Computed values

Ga3PAs2 (space group Imm2), (010) slab, 12.0 Å thin film | HSE06 | computed band gap: 1.7 eV